Formula & Case & Functional & Remark & Result \\
\hline
Ruddlesden-Popper Sr$_4$Ti$_3$O$_{10}$ with 2 Sr replaced by Pb per 2 formula units & lowest-energy arrangement found, stress-free, in P1, axes from the undistorted RP structure with a ≤ b & DFT-PBEsol & not checked against measurements & unit cell parameter a 3.882 Å; lattice parameter b 3.910 Å; unit cell parameter c 28.239 Å; cell volume per formula unit 214.24 Å³; mean bridging-anion bond angle between neighbouring octahedra 171.4 °; maximum deviation from 90° of the angles between lattice vectors 1.4 ° \\
layered hexagonal (held flat) AlN with Ca on 16.7% of the cation sites and Zr on 16.7% of the cation sites & clamped to the wurtzite phase's (0001) plane at 0% biaxial strain, one quasi-random Al32Ca8Zr8N48 cell & r2SCAN+rVV10 & not checked against measurements & a lattice parameter 3.306 Å; c lattice parameter 4.676 Å \\